DFT results

With GGA-PBEsol, we obtain for tetragonal TiRh5Zn2 (No. 139) (remark: without LO-TO splitting) an ω_max(Γ) of 255 cm^-1.
With GGA-PBEsol, we obtain for tetragonal VW2Ge3Si3 (No. 107) (remark: without LO-TO splitting) an ω_max(Γ) of 404 cm^-1.